Within DFT-r2SCAN, MoScGe (P6̄2m, No. 189) (treated as non-magnetic) is found to have a cell volume per atom of 17.4 A^3/atom.
CuPSe (Pbcn, No. 60) was studied in DFT-HSE06, where its theoretical Eg equals 1.48 eV.
FeMn₂NaO₆ (C2/m, No. 12) was studied in PBE0, where its net magnetic moment μ equals 0.10 μ_B/atom.
Ca3BiCu12O16 (Fm-3) was studied in a learned potential, on a structure that the potential relaxed and DFT didn't, where its mean atomic volume of the structure optimised with a machine-learned potential and not with DFT equals 10.85 A^3/atom, its formation energy from a machine-learning potential on its own relaxed structure without DFT relaxation equals -1.219 eV/atom and its ΔE_MLIP vs. competing phases (MLIP-relaxed, not DFT-relaxed) equals 52 meV atom⁻¹.